First-principles data

TlOsHCl6 [Cm, #8] by HSE06 => computed minimum vertical gap between the valence and conduction bands 1.64 eV
NbCo2Ru [P4/mmm, #123] by r2SCAN => magnetic moment per atom 0.00 μB per atom